DFT results

[r2SCAN+rVV10] Mo(110) with 3.6×10¹⁴ cm⁻² Cl adsorbed on the terrace, etch step *MoCl2 + *Cl → MoCl3(g) (the Mo is an adatom, and takes Cl from the terrace), 1.12 nm² cell (remark: other bonds change too; the open-shell product is less sure): ΔE_ZPE for the reaction to the separated products = -0.05 eV
[r2SCAN] Si (elemental silicon) [Fd-3m, #227], ordered alloy with aluminum at a site fraction x = 1/16 on the silicon sublattice, neutral Si15Al cell of symmetry F-43m, in tension along [111], other stresses relaxed: E_strain at tensile strain ε = 15% = 192.2 meV atom⁻¹, E_strain at tensile strain ε = 17.5% = 252.7 meV atom⁻¹, E_strain at tensile strain ε = 18.8% = 283.7 meV atom⁻¹, E_strain at tensile strain ε = 20% = 314.6 meV atom⁻¹, E_strain at tensile strain ε = 21.2% = 345.5 meV atom⁻¹, E_strain at tensile strain ε = 22.5% = 375.2 meV atom⁻¹